Calculated properties

With r2SCAN, we obtain for the germanium–fluorine complex (Ge_{Si}–Fᵢ) in diamond cubic Si (#227) (N↑ − N↓ equivalent to 1 μB at q = 0 and 0 μB at q = -1, higher-lying local minimum at q = -1) (remark: one charge is never the lowest (negative U); it has rearranged away from the named sites; the pair isn't bound at some charges; one charge would lose its carrier to a band) a mass-weighted displacement ΔQ between the charge states (0/-1) of 2.42 amu^½ Å and a largest displacement of an atom between the charge states (0/-1) of 0.25 Å.
Calculations on Al on Si's site next to a vacancy of C in 4H-SiC (P63mc) (on the hexagonal site of Si and the quasi-cubic site of C, net spin 0 μB at charge -1 and 1 μB at charge -2, in a metastable form at charge -1) with HISS (remark: the spin is unsure) yield a mass-weighted displacement ΔQ between the charge states (-1/-2) of 2.04 amu^½ Å and a largest displacement of an atom between the charge states (-1/-2) of 0.24 Å.